Computed values

Calculations on Pt2AuGe4 (R-3m) with r2SCAN yield a platinum 5d density of states at the Fermi energy per eV per platinum atom of 0.19, a gold 5d density of states at the Fermi energy per eV per gold atom of 0.14, a germanium 4s density of states at the Fermi energy per eV per germanium atom of 0.080 and a germanium 4p density of states at the Fermi energy per eV per germanium atom of 0.31.
With HSE06, we obtain for H8 Na3 W1 (I-42m) a calculated smallest direct gap of 2.74 eV.